At the HSE06 on r2SCAN geometries level, an O atom (bonded to 3 In at 2.01 to 2.09 Å) in amorphous In2O3 (melt-quench model no. 3, without defects) (remark: such values missed their lab check; a learned potential made the glass) shows a quadrupole coupling C_Q of ¹⁷O of 5.06 MHz.
According to DFT-r2SCAN, O vacancy with added N near the amorphous Al2O3/amorphous InGaZnO4 interface (5.1 Å into the a-Al2O3 from interface 2) (remark: one site in one model; includes a wider rearrangement of the stack; an unsure charge correction; the same calculation in HSE06 missed its lab check) has a transition level above valence band of amorphous InGaZnO4 (+4/+2) of 0.90 eV.